Computed values

| formula | method | remark | result |
|---|---|---|---|
| ZrSSe on GaTe | r²SCAN+rVV10 with HSE06 band edges | this method failed a lab check: barrier for holes | hole barrier from the lower sheet into the upper 0.585 eV |
| Hf2Ga on InGaAs2(001) | r²SCAN with HSE06 band edges | this method failed its lab check | electron barrier -0.17 eV; hole barrier 0.69 eV |
| film of Mg$_3$La on AlGaN$_2$(000$\bar{1}$) | r2SCAN | - | interface energy -0.12 J/m² |
| F-43m InAs(110) on R-3m RbTmS2(10-14) | r²SCAN+rVV10 with HSE06 band edges | 4f levels left out | valence offset (film less substrate) 1.11 eV; conduction offset (film less substrate) -1.78 eV |